Simulation summary

MS0 run on Ge3Te4 (space group #166) (remark: doubtful) finished: density of states within about 0.2 eV of the Fermi level = 0.518 states/eV per atom
DFT (LDA) run on LuPt2Al (space group #225) finished: density of states within about 0.2 eV of the Fermi level = 0.430 states/eV per atom, mean Fermi velocity = 8.174 10⁵ m/s